Cs2KCdF6 [Fm-3m] by r²SCAN -> Curie temperature 55 K, spin-wave stiffness constant D 486 meV Å², Aex 0.97 pJ/m